We ran DFT-r2SCAN on V3Cr2Au (P4/mmm) and found that its imaginary dielectric function ε_2 (interband only) at 3 eV is 25 and its imaginary dielectric function ε_2 (interband only) at 5 eV is 8.9.
We ran DFT-r2SCAN on Ca2LaIr (Pnma) and found that its imaginary dielectric function ε_2 (interband only) at 3 eV is 9.4 and its imaginary dielectric function ε_2 (interband only) at 5 eV is 5.0.
When SrMgGaSn2 (I-4m2) is calculated with DFT-r2SCAN, the imaginary dielectric function ε_2 (interband only) at 0.5 eV is 19, the imaginary dielectric function ε_2 (interband only) at 0.75 eV is 16, the imaginary dielectric function ε_2 (interband only) at 1 eV is 21, the imaginary dielectric function ε_2 (interband only) at 1.25 eV is 22, the imaginary dielectric function ε_2 (interband only) at 1.5 eV is 22 and the imaginary dielectric function ε_2 (interband only) at 2 eV is 23.
When NiIr5Ga4 (P4/mmm) is calculated with DFT-r2SCAN, the imaginary dielectric function ε_2 (interband only) at 3 eV is 16 and the imaginary dielectric function ε_2 (interband only) at 5 eV is 7.7.
When NbPdZn2 (P4/mmm) is calculated with DFT-r2SCAN, the imaginary dielectric function ε_2 (interband only) at 3 eV is 15 and the imaginary dielectric function ε_2 (interband only) at 5 eV is 6.7.
We ran r²SCAN+rVV10 on Eu5Bi3 (P6_3/mcm) and found that its imaginary dielectric function ε_2 (interband only) at 3 eV is 12 and its imaginary dielectric function ε_2 (interband only) at 5 eV is 8.2.
We ran DFT-r2SCAN on Y5Mg4Ga (P4/mmm) and found that its imaginary dielectric function ε_2 (interband only) at 3 eV is 12 and its imaginary dielectric function ε_2 (interband only) at 5 eV is 5.1.
When ScPtCu4 (F-43m) is calculated with DFT-r2SCAN, the imaginary dielectric function ε_2 (interband only) at 3 eV is 13 and the imaginary dielectric function ε_2 (interband only) at 5 eV is 8.0.
We ran DFT-r2SCAN on ZrNb14W (Cmmm) and found that its imaginary dielectric function ε_2 (interband only) at 0.5 eV is 64, its imaginary dielectric function ε_2 (interband only) at 0.75 eV is 18, its imaginary dielectric function ε_2 (interband only) at 1 eV is 12, its imaginary dielectric function ε_2 (interband only) at 1.25 eV is 13, its imaginary dielectric function ε_2 (interband only) at 1.5 eV is 15 and its imaginary dielectric function ε_2 (interband only) at 2 eV is 17.
We ran DFT-r2SCAN on BaZnIn (P6_3/mmc) and found that its imaginary dielectric function ε_2 (interband only) at 3 eV is 12 and its imaginary dielectric function ε_2 (interband only) at 5 eV is 3.9.
When Zr5Ir2Bi2 (Cmce) is calculated with DFT-r2SCAN, the imaginary dielectric function ε_2 (interband only) at 0.5 eV is 46, the imaginary dielectric function ε_2 (interband only) at 0.75 eV is 36, the imaginary dielectric function ε_2 (interband only) at 1 eV is 35, the imaginary dielectric function ε_2 (interband only) at 1.25 eV is 25, the imaginary dielectric function ε_2 (interband only) at 1.5 eV is 23 and the imaginary dielectric function ε_2 (interband only) at 2 eV is 18.
We ran r²SCAN+rVV10 on Ba10Sb4O3 (I4/mmm) and found that its imaginary dielectric function ε_2 (interband only) at 3 eV is 7.7 and its imaginary dielectric function ε_2 (interband only) at 5 eV is 5.8.
When Ca4In3Si (Pmm2) is calculated with DFT-r2SCAN, the imaginary dielectric function ε_2 (interband only) at 3 eV is 9.8 and the imaginary dielectric function ε_2 (interband only) at 5 eV is 6.1.
When Sr2Zn3In (Fmmm) is calculated with DFT-r2SCAN, the imaginary dielectric function ε_2 (interband only) at 3 eV is 5.7 and the imaginary dielectric function ε_2 (interband only) at 5 eV is 3.7.
We ran DFT-r2SCAN on Sc3Ni4 (R-3) and found that its imaginary dielectric function ε_2 (interband only) at 3 eV is 14 and its imaginary dielectric function ε_2 (interband only) at 5 eV is 8.0.
When La3Ga4Ge4 (Immm) is calculated with DFT-r2SCAN, the imaginary dielectric function ε_2 (interband only) at 3 eV is 16 and the imaginary dielectric function ε_2 (interband only) at 5 eV is 7.4.
We ran DFT-r2SCAN on ZrNiAl5 (P4/mmm) and found that its imaginary dielectric function ε_2 (interband only) at 0.5 eV is 40, its imaginary dielectric function ε_2 (interband only) at 0.75 eV is 32, its imaginary dielectric function ε_2 (interband only) at 1 eV is 22, its imaginary dielectric function ε_2 (interband only) at 1.25 eV is 21, its imaginary dielectric function ε_2 (interband only) at 1.5 eV is 19 and its imaginary dielectric function ε_2 (interband only) at 2 eV is 19.
We ran DFT-r2SCAN on Th5Pb3 (P6_3/mcm) and found that its imaginary dielectric function ε_2 (interband only) at 3 eV is 13 and its imaginary dielectric function ε_2 (interband only) at 5 eV is 9.0.
We ran DFT-r2SCAN on Y5PtZn4 (P4/mmm) and found that its imaginary dielectric function ε_2 (interband only) at 3 eV is 12 and its imaginary dielectric function ε_2 (interband only) at 5 eV is 6.4.
When RuZn2 (I41/amd) is calculated with DFT-r2SCAN, the imaginary dielectric function ε_2 (interband only) at 0.5 eV is 44, the imaginary dielectric function ε_2 (interband only) at 0.75 eV is 33, the imaginary dielectric function ε_2 (interband only) at 1 eV is 22, the imaginary dielectric function ε_2 (interband only) at 1.25 eV is 20, the imaginary dielectric function ε_2 (interband only) at 1.5 eV is 21 and the imaginary dielectric function ε_2 (interband only) at 2 eV is 16.
When LaCoSn2Bi (P4/mmm) is calculated with r²SCAN+rVV10, the imaginary dielectric function ε_2 (interband only) at 0.5 eV is 35, the imaginary dielectric function ε_2 (interband only) at 0.75 eV is 24, the imaginary dielectric function ε_2 (interband only) at 1 eV is 22, the imaginary dielectric function ε_2 (interband only) at 1.25 eV is 44, the imaginary dielectric function ε_2 (interband only) at 1.5 eV is 39 and the imaginary dielectric function ε_2 (interband only) at 2 eV is 27.
We ran DFT-r2SCAN on AuBe (P213) and found that its imaginary dielectric function ε_2 (interband only) at 0.5 eV is 22, its imaginary dielectric function ε_2 (interband only) at 0.75 eV is 17, its imaginary dielectric function ε_2 (interband only) at 1 eV is 40, its imaginary dielectric function ε_2 (interband only) at 1.25 eV is 75, its imaginary dielectric function ε_2 (interband only) at 1.5 eV is 35 and its imaginary dielectric function ε_2 (interband only) at 2 eV is 16.
When La2NiPd3As4 (P-4m2) is calculated with DFT-r2SCAN, the imaginary dielectric function ε_2 (interband only) at 3 eV is 10 and the imaginary dielectric function ε_2 (interband only) at 5 eV is 7.6.
We ran DFT-r2SCAN on Ni2Au2In (P4/mbm) and found that its imaginary dielectric function ε_2 (interband only) at 3 eV is 17 and its imaginary dielectric function ε_2 (interband only) at 5 eV is 6.9.